Simulation summary

TiMo3S5Te3 in P3m1, trigonal by DFT-PBE (remark: doubtful: it includes the strain energy of another functional's geometry) => formation energy per atom -0.6 eV atom⁻¹